DFT results

PtOF2 [Cc] was studied in r2SCAN+rVV10, where its enthalpy of formation equals -1.06 eV/atom.
Ca2Y3Co5C5 [P-4] was studied in r²SCAN, where its enthalpy of formation equals -0.19 eV/atom.
Within r²SCAN, WMoN4 [C2] is found to have an enthalpy of formation of -0.29 eV/atom.
Within r2SCAN+rVV10, Zn3NiTe5 [Pm] is found to have an enthalpy of formation of -0.39 eV/atom.
Within r2SCAN+rVV10, Pr2Cd3Sb4 [P63mc] is found to have an enthalpy of formation of -0.66 eV/atom.
Within r²SCAN, ZrNb2O5 [P63mc] is found to have an enthalpy of formation of -2.76 eV/atom.
Within r2SCAN+rVV10, NiCu4P2 [R-3m] is found to have an enthalpy of formation of -0.12 eV/atom.
Within HSE, BaCuGaP2 [P21/c] is found to have an enthalpy of formation of -0.75 eV/atom.
Within r²SCAN, MoN2 [R3m] is found to have an enthalpy of formation of 0.37 eV/atom.
Sc3Si4Bi3 [Pmmm] was studied in r2SCAN+rVV10, where its enthalpy of formation equals -0.39 eV/atom.
Within r²SCAN, Sc3B [P-3m1] is found to have an enthalpy of formation of -0.30 eV/atom.
YTaF8 [P21/c] was studied in r2SCAN+rVV10, where its enthalpy of formation equals -3.92 eV/atom.